Computed values

When the reaction O-H* + Hf(OiPr)4 → O-Hf(OiPr)3* + iPrOH (Hf(OiPr)4 = tetraisopropoxohafnium) at a full inhibitor layer of aniline (bound by aniline + OH* → C6H6N* + H2O; 4.2 per nm²) on a-HfO2 (6.7 OH/nm²) (in-plane cell area 1.19 nm², pressure of the gas 10 Pa) is calculated with transition-state theory on rev-vdW-DF2//r²SCAN+rVV10 (remark: not checked against measurements; a surface atom is drawn up, over an unknown barrier; an unconfirmed saddle; crowded by its periodic images; one patch of a glass that a learned potential made; with estimated vibrations), the lg(k/s⁻¹) for the reaction starting from the adsorbed state, 250 °C is -3.8.